Computed values

With r2SCAN+rVV10, we obtain for Ag₂Pd₇F₁₈ (100) (P2₁/c, monoclinic) a surface energy per unit area of 0.99 J/m². With r2SCAN, we obtain for Ca₅Mg₄N₆ (20-1) (C2/m, monoclinic) a surface energy per unit area of 0.99 J/m². With r2SCAN+U, we obtain for Ca₃V₂O₈ (201) (C2/m, monoclinic) a surface energy per unit area of 0.71 J/m². Calculations on Na₇EuBe₈SiO₄(AsO₄)₇ (001) (C2, monoclinic) with r2SCAN (remark: perhaps lowered by a distortion) yield a surface energy per unit area of 1.09 J/m². With r2SCAN+rVV10, we obtain for the (11-21) surface of GeTe2 (P-3m1) a surface energy per unit area of 0.38 J/m². Calculations on the (110) surface of alpha-VTeO4 (P21/c) with r2SCAN+D4 yield a surface energy per unit area of 0.62 J/m². Calculations on the (010) surface of BeGeSi29N40 (P1) with r2SCAN yield a surface energy per unit area of 2.74 J/m². With r2SCAN, we obtain for Sr₅Ta₄O₁₅ (01-13) (P-3m1, trigonal) a surface energy per unit area of 1.04 J/m². Calculations on Co₂GaGe₂ (10-10) (P-3m1, trigonal) (no spin) with PBEsol yield a surface energy per unit area of 1.43 J/m². With RPBE, we obtain for monoclinic Cu₆Sn₅ (110) a surface energy per unit area of 0.55 J/m². Calculations on the (102) surface of Ir3AlSi3 (P41) with PBEsol yield a surface energy per unit area of 2.06 J/m². Calculations on ZrGa₂Ge (001) (Amm2, orthorhombic) with r2SCAN yield a surface energy per unit area of 1.19 J/m². Calculations on PdCdSb (111) (F-43m, cubic) with r2SCAN yield a surface energy per unit area of 0.74 J/m². Calculations on Cs₂Sr₃Ti₄O₁₁(OH)₂ (100) (Fmm2, orthorhombic) with r2SCAN+rVV10 yield a surface energy per unit area of 0.15 J/m². With r2SCAN, we obtain for the (211) surface of SrMnO3 (Pm-3m) (remark: may be polar) a surface energy per unit area of 2.08 J/m². Calculations on BaAg₂Al₃ (21-30) (P6/mmm, hexagonal) with r2SCAN yield a surface energy per unit area of 0.84 J/m². With r2SCAN, we obtain for SrMgSbF (103) (P4/nmm, tetragonal) a surface energy per unit area of 0.60 J/m². With r2SCAN, we obtain for the (0001) surface of Si2O(BO3)2 (R-3) a surface energy per unit area of 0.02 J/m². Calculations on Y₆RhSe₅ (10-1) (C2/m, monoclinic) with r2SCAN yield a surface energy per unit area of 0.70 J/m². Calculations on Mn₂FeRh₄Sb (312) (I4/mmm, tetragonal) with r2SCAN yield a surface energy per unit area of 1.79 J/m². Calculations on WMoO₆ (001) (P2₁, monoclinic) with r2SCAN+U+rVV10 yield a surface energy per unit area of 0.46 J/m². Calculations on the (100) surface of InBF4 (Pnma) with r2SCAN+rVV10 yield a surface energy per unit area of 0.21 J/m². Calculations on B-site ordered inverse spinel NiFe₂O₄ (110) (P4₁22, tetragonal) with r2SCAN yield a surface energy per unit area of 1.46 J/m². Calculations on TiS₂ (0001) (P6₃/mmc, hexagonal) with r2SCAN+rVV10 yield a surface energy per unit area of 0.18 J/m².